{"formula": "LaAl2Si2", "sg": "P-3m1", "case": "+2% biaxial strain in the (0001) plane", "xc": "HISS", "cell volume per atom [Å3/atom]": 22}
{"formula": "CuGaInKTe4", "sg": "No. 82", "xc": "DFT-r2SCAN", "remark": "without LO-TO splitting", "highest phonon wavenumber at q = 0 (without LO–TO splitting) [cm-1]": 209}
{"formula": "ZrTiAg2Cu2In2", "sg": "P-4m2", "xc": "DFT-HSE06", "enthalpy of formation [eV per atom]": -0.1}
{"formula": "InIrY2", "sg": "No. 123", "xc": "DFT-PBEsol", "K0 [GPa]": 83}
{"formula": "Ni2S", "sg": "No. 63", "xc": "r²SCAN+rVV10", "N(E) within ~0.2 eV of EF [states/eV per atom]": 0.913}
{"formula": "AsTa", "sg": "No. 109", "case": "uniaxial ε_[001] = +1.5%, ε⊥ = 0", "xc": "HISS", "strain energy [meV atom⁻¹]": 3.553, "uniaxial stress (+ tensile, − compressive) [GPa]": 4.403}
{"formula": "Cs2CaCdBr6", "sg": "Fm-3m", "xc": "DFT-HSE06", "enthalpy of formation [eV per atom]": -1.8}
{"formula": "Ba2CdCu", "sg": "No. 160", "xc": "DFT-r2SCAN", "remark": "without LO-TO splitting", "highest phonon wavenumber at q = 0 (without LO–TO splitting) [cm-1]": 131}
{"formula": "ZnGePAs", "sg": "R3m", "case": "at 4 GPa", "xc": "DFT-PBEsol", "cell volume per atom [Å3/atom]": 20}
{"formula": "In5AlAs2Sb4", "sg": "P3m1", "case": "+2% biaxial strain in the (0001) plane, other dimensions held", "xc": "SCAN+rVV10", "theoretical energy band gap [eV]": 0.0}
{"formula": "AgAl4CuIr2", "sg": "No. 99", "xc": "DFT (LDA)", "remark": "doubtful: it includes the strain energy of another functional's geometry", "enthalpy of formation [eV per atom]": -0.5}
{"formula": "AlB2GaN4", "sg": "No. 160", "case": "(0001) plane strained biaxially by +2%", "xc": "BLYP", "cell volume per atom [Å3/atom]": 9}